Calculated properties

crystal, symmetry, case, expt., theory, remark, total (electronic + ionic) dielectric constant
Na2SiTeO6, R3, -, -, r²SCAN, -, 7
MgZnS2, P-4m2, (001) in-plane biaxial strain of -1%, -, PBEsol, -, 8
trilithium tantalate (Li3TaO4), C2/m, -, -, PBEsol, doubtful: two programs disagree under PBEsol, 33
indium monochloride (InCl), Cmcm, (001) in-plane biaxial strain of +0.75%, -, PBEsol, doubtful, 46
CdIn2SeTe3, P1, -, -, r²SCAN, -, 11
Cs2AgCl7, I4/mmm, -, -, r²SCAN+D4, doubtful, 11
Ge3P4, P31c, -, -, PBEsol, doubtful, 24
NaGeP, P3m1, -, -, PBEsol, -, 16
silver aluminum ditelluride (AgAlTe2), P-4m2, -, -, PBEsol, doubtful, 11
RbMgH2F, P4/mmm, +1.5% [110] uniaxial strain, -, r²SCAN, -, 8
beryllium peroxide (BeO2), Pa-3, (001) in-plane biaxial strain of -1%, -, r²SCAN, -, 15
CdMgZnSSe2, Cc, -1.5% [010] uniaxial strain, -, PBEsol, -, 9
ScInSe3, P2_1/m, -, -, PBEsol, doubtful, 14
BiYF6, Fm-3m, -, -, PBEsol, -, 8
chalcopyrite zinc germanium diphosphide, -, "-1.5% equibiaxial strain in (001), other strain components zero", "unstrained ZnGeP2 (chalcopyrite, I-42d): static permittivity = 11.48", PBEsol, doubtful, 13
Rb2NaInF6, I4/m, "+3.6% equibiaxial strain in (110), other strain components zero", -, PBEsol, doubtful: the cell may not be fully relaxed, 13
Li2Mg2TlGaO6, C2, "+1.5% equibiaxial strain in (001), other strain components zero", -, r²SCAN, -, 23
Li2BeZnSb2, P-4m2, -, -, SOGGA, doubtful, 17
Rb2TlInO4, P2/m, (010) in-plane biaxial strain of +1%, -, r²SCAN+D3(BJ)-ATM, -, 12
Cs2TlInO4, P2/m, -, -, PBEsol, -, 16
Cs3KRb2Au3Cl3, Cm, -, -, r²SCAN+D3(BJ), -, 6
TlSbTeO6, P312, "+2% equibiaxial strain in (0001), other strain components zero", -, r²SCAN, -, 11
Mg3Zn3SSe2Te3, Pm, -, -, PBEsol, doubtful, 9
KLu2NbO6, C2/m, -, -, r²SCAN, -, 17
LiScPb2O6, R3, +1.6% [11-20] uniaxial strain, -, r²SCAN, -, 18
BaSrLa4Zn2O10, I422, -, -, r²SCAN, -, 49
Zn6Se5O, P31m, -, -, PBEsol, doubtful, 11
PbF3, Fm-3m, lattice parameters set to SnF3 values, -, PBEsol, -, 10
SrCa2TeO6, R-3, -, -, r²SCAN, -, 11
Ti3Pt3Ge2Sn, I-4m2, -, -, r²SCAN, doubtful, 23
BeHF, I2_12_12_1, (100) in-plane biaxial strain of -2%, -, r²SCAN, -, 4
MgCdZn2O4, I-42m, -, -, PBEsol, doubtful, 9